HfZrSiTa (space group Pm, monoclinic) / PET-MAD-S 1.6 (machine-learned potential) / bulk modulus B0 131 GPa
NbMnP (space group Pnma, orthorhombic), -3% [010] uniaxial strain, lateral dimensions fixed / PBE / calculated VBM–CBM gap 0.0 eV
FePt2 (space group I4/mmm, tetragonal), in the FeNi2 lattice / CHGNet 0.3.0 (machine-learned potential) / lowest Γ-point phonon frequency excluding acoustic modes (imaginary reported as negative) 151.8 cm-1
CSi2 (space group Imm2, orthorhombic) / PBEsol / calculated VBM–CBM gap 0.0 eV
KScSTe (space group R3m, rhombohedral) / PBE / mean atomic volume 28 Å3/atom
NbOBrI, ultrathin sheet / PBEsol (remark: doubtful) / directionally averaged hole effective mass (harmonic mean) 3.556 m₀
Ga2AsSb (space group Cm, monoclinic), in the Al2AsSb lattice / PBE / electronic density of states near the Fermi level (within about 0.2 eV) 0.343 states/eV per atom
t-hafnium oxide / PBEsol (remark: doubtful) / low-frequency dielectric constant 61; vs lab value: HfO2 (phase not stated): static permittivity = 25 (bulk value)
InGa3Al2N6 (space group Pm, monoclinic), +2% [010] uniaxial strain, lateral dimensions fixed / SevenNet-l3i5 (machine-learned potential) / strain energy per atom 4.624 meV per atom / uniaxial tensile stress (negative in compression) 6.006 GPa
ZnCd2Se2Te (space group P3m1, trigonal) / HSE06@PBE / calculated direct band gap 1.224 eV
Fe4AsP (space group P2_1/m, monoclinic), ferromagnetic configuration / PBE / E_f -0.2 eV atom⁻¹
Ta2TiVC4 (space group C2/m, monoclinic), uniaxial [010] strain of +2.4% / PET-OMAD-S (machine-learned potential) / mean atomic volume 10 Å3/atom